Simulation summary

Crystal & Space group & Theory & Volume [Å³/atom] \\
\hline
Ru2Rh4InGa5 & I4/mmm & DFT-PBEsol & 13.9 \\